Formula  System  Method  Remark  Result
silicon (100)-(2×1) with a single hydrogen on each dimer atom  etch step H2O2(g) → H2O (near the surface, with no covalent bond to it) + O (on the site's own Ge and its neighbour Si), with the surface's Ge-Si (the named bond) parted (the first reaction of H2O2 near the Ge-Si dimer bond of (*Si)2(*SiH)GeH; Ge in place of the reacting Si atom), 1.18 nm² cell  transition-state theory on ωB97M-V//r2SCAN+rVV10 with a CCSD(T) cluster correction  r2SCAN+rVV10 missed its lab check on barriers; another bond may react more easily  log10 of the reaction rate per free site (s⁻¹) from the gas at 1 Torr and 25 °C -12.9; log10 of the reaction rate per free site (s⁻¹) from the gas at 1 Torr and 250 °C -6.3; log10 of the reaction rate per free site (s⁻¹) from the gas at 1 Torr and 600 °C -2.6; log10 k_ads→TS (s⁻¹) at 25 °C, adsorbed state as reactant -6.3; log10 k_ads→TS (s⁻¹) at 250 °C, adsorbed state as reactant 1.5
Si0.5Ge0.5(100) 2×1 with a single Cl bonded to each dimer atom  etch step Cl2(g) → Cl (held as an anion, near the surface but with no covalent bond to it) + Cl (on the site's own Si and its neighbour Ge), with the surface's Si-Ge parted (the first reaction of Cl2 near the Si-Ge back bond of (*Ge)(*GeCl)(*Si)SiCl), 1.22 nm² cell  transition-state theory on rev-vdW-DF2//r2SCAN+rVV10  r2SCAN+rVV10 missed its lab check on barriers; another bond may react more easily; one random arrangement of the alloy  log10 of the reaction rate per free site (s⁻¹) from the gas at 1 Torr and 25 °C -2.5; log10 of the reaction rate per free site (s⁻¹) from the gas at 1 Torr and 250 °C -0.4; log10 of the reaction rate per free site (s⁻¹) from the gas at 1 Torr and 600 °C 0.9; log10 k_ads→TS (s⁻¹) at 25 °C, adsorbed state as reactant 4.4; log10 k_ads→TS (s⁻¹) at 250 °C, adsorbed state as reactant 7.5
hydroxylated (101) surface of α-cristobalite SiO2 with 4.9 single silanol groups nm⁻²  etch step (*O)2(*S)SiF + HCl(g) → (*O)(*S)SiClF + *OH (HCl breaking the Si-O back bond; S in place of one of the site's O neighbours), 1.63 nm² cell  transition-state theory on rev-vdW-DF2//r2SCAN+rVV10  r2SCAN+rVV10 missed its lab check on barriers  log10 of the reaction rate per free site (s⁻¹) from the gas at 1 Torr and 25 °C -18.1; log10 of the reaction rate per free site (s⁻¹) from the gas at 1 Torr and 250 °C -9.3; log10 of the reaction rate per free site (s⁻¹) from the gas at 1 Torr and 600 °C -4.6; log10 k_ads→TS (s⁻¹) at 25 °C, adsorbed state as reactant -12.8; log10 k_ads→TS (s⁻¹) at 250 °C, adsorbed state as reactant -2.1; log10 k_ads→TS (s⁻¹) at 600 °C, adsorbed state as reactant 3.6
otherwise H-terminated Ge(110)  reaction GeH3CH3(g) → GeH2CH3* + H* (dissociative adsorption) at two bonded surface atoms (bare Ge and bare Ge), 1.36 nm² cell  transition-state theory on r2SCAN+rVV10  this method missed its lab check on barriers  log10 of the reaction rate per free site in s⁻¹ from the gas at 1 Torr and 300 °C -1.2; log10 of the reaction rate per free site in s⁻¹ from the gas at 1 Torr and 400 °C -0.7; log10 of the reaction rate per free site in s⁻¹ from the gas at 1 Torr and 500 °C -0.4; log10 k_ads→TS (k in s⁻¹) at 300 °C 5.9; log10 k_ads→TS (k in s⁻¹) at 400 °C 6.8; log10 k_ads→TS (k in s⁻¹) at 500 °C 7.5
stepped 4H-SiC(000-1) surface with bilayer steps, H-terminated except at the reaction site  reaction GeH4(g) → GeH3* + H* (dissociative adsorption; GeH3 goes to the C atom and H to the Si atom) at an atom of a step's edge and a top atom bonded to it (bare Si and bare C), 2.62 nm² cell  transition-state theory on rev-vdW-DF2//r2SCAN+rVV10  r2SCAN+rVV10 missed its lab check on barriers  log10 of the reaction rate per free site in s⁻¹ from the gas at 1 Torr and 1100 °C 2.3; log10 of the reaction rate per free site in s⁻¹ from the gas at 1 Torr and 1350 °C 2.5; log10 of the reaction rate per free site in s⁻¹ from the gas at 1 Torr and 1600 °C 2.6
β-Si3N4(0001) bearing 6.0 NH2 groups and 6.0 NH groups per nm²  reaction N-GaEt2* + NH3 → N-GaEt(NH2)* + C2H6 (co-reactant's ligand exchange; following N-H* + GaEt3 → N-GaEt2* + C2H6; the grafted Ga is bonded to one N and one NH2 of the surface), 1.50 nm² cell  transition-state theory on RPBE//r2SCAN+rVV10  r2SCAN+rVV10 missed its lab check on barriers  log10 of the reaction rate per free site in s⁻¹ from the gas at 1 Torr and 100 °C -12.5; log10 of the reaction rate per free site in s⁻¹ from the gas at 1 Torr and 200 °C -9.0; log10 of the reaction rate per free site in s⁻¹ from the gas at 1 Torr and 300 °C -6.8; log10 of the reaction rate per free site in s⁻¹ from the gas at 1 Torr and 400 °C -5.2